Simulation summary

Al2SiSe in I-42d by HSE06 with spin-orbit coupling where it matters, at 300 K => hole density-of-states effective mass (HSE06) 2.14 mₑ
ZnAlAsSe in Pmm2 by HSE06 with spin-orbit coupling where it matters, at 300 K => hole density-of-states effective mass (HSE06) 0.79 mₑ
alpha-plumbous oxide by HSE06 => hole density-of-states effective mass (HSE06) 3.31 mₑ, p-type Fermi surface complexity factor calculated with the HSE06 hybrid functional 2.8, hole mass mh along the lowest-mass direction with the HSE06 hybrid functional 0.86 mₑ, mh* in the heaviest direction (HSE06) 3.19 mₑ, minimum same-k energy spacing between the topmost valence band and the next near the valence band maximum in HSE06 1.93 eV, assured Nv*K* for holes (HSE06) 2.8
β-germanium(II) telluride by HSE06 with spin-orbit coupling where it matters, at 300 K => hole density-of-states effective mass (HSE06) 0.16 mₑ